Calculated properties

With r2SCAN meta-GGA, we obtain for GaN in P63mc (B4 structure, fully relaxed (pure) shear in the (0001)[1-100] system) a distance between the Ga-N neighbours that the load stretches most (at 0% shear strain) of 1.955 Å, a distance between the Ga-N neighbours that the load stretches most (at 1.4% shear strain) of 1.955 Å, a distance between the Ga-N neighbours that the load stretches most (at 3.5% shear strain) of 1.956 Å, a distance between the Ga-N neighbours that the load stretches most (at 7% shear strain) of 1.959 Å, a distance between the Ga-N neighbours that the load stretches most (at 10.5% shear strain) of 1.965 Å and a distance between the Ga-N neighbours that the load stretches most (at 14% shear strain) of 1.973 Å.